Simulation summary

r2SCAN meta-GGA run on VC (Fm-3m), in tension along [111], other stresses relaxed (remark: run without spin, though a magnetic state lies lower at the highest stress) finished: transverse strain (perpendicular to the load and to [1-10], at 1% tensile strain) = -0.2 %, transverse strain (perpendicular to the load and to [1-10], at 2.5% tensile strain) = -0.6 %, transverse strain (perpendicular to the load and to [1-10], at 5% tensile strain) = -1.0 %, transverse strain (perpendicular to the load and to [1-10], at 7.5% tensile strain) = -1.5 %
r2SCAN meta-GGA run on NbAl3 (I4/mmm), D0₂₂ type, tensile loading along [001] superimposed on 8 GPa hydrostatic pressure held fixed, remaining stresses relaxed, stress and strain referred to the pressurized reference state finished: transverse strain (along [100], at 1% tensile strain) = -0.2 %, transverse strain (along [100], at 2.5% tensile strain) = -0.4 %, transverse strain (along [100], at 5% tensile strain) = -0.7 %, transverse strain (along [100], at 7.5% tensile strain) = -0.9 %, transverse strain (along [100], at 10% tensile strain) = -1.1 %, transverse strain (along [100], at 12.5% tensile strain) = -1.3 %
r2SCAN meta-GGA run on Cu (Fm-3m), ordered alloy with Sb substituting for 1 of 16 Cu atoms, neutral Im-3m Cu15Sb cell, [110] uniaxial tensile loading, all other stresses relaxed to zero finished: transverse strain (perpendicular to the load and to [001], at 1% tensile strain) = 0.2 %, transverse strain (perpendicular to the load and to [001], at 2.5% tensile strain) = 0.5 %, transverse strain (perpendicular to the load and to [001], at 5% tensile strain) = 1.0 %, transverse strain (perpendicular to the load and to [001], at 6.2% tensile strain) = 1.4 %, transverse strain (perpendicular to the load and to [001], at 7.5% tensile strain) = 1.7 %, transverse strain (perpendicular to the load and to [001], at 8.1% tensile strain) = 2.0 %
r2SCAN meta-GGA run on NiAl (Pm-3m), under a constant hydrostatic tension of 2 GPa, in tension along [100], other stresses relaxed, stress and strain counted from the hydrostatic state (remark: past the first instability in r2SCAN) finished: transverse strain (along [010], at 55% tensile strain) = -11.2 %, transverse strain (along [010], at 57.5% tensile strain) = -11.2 %, transverse strain (along [010], at 60% tensile strain) = -11.3 %, transverse strain (along [010], at 62.5% tensile strain) = -11.4 %, transverse strain (along [010], at 65% tensile strain) = -11.5 %, transverse strain (along [010], at 67.5% tensile strain) = -11.5 %